GaAlB2As4 [Imm2]
functional: TPSSh
remark: doubtful: it includes the strain energy of another functional's geometry
relative energy E$_{rel}$ (reference: Amm2 ordering): 30.90 meV/atom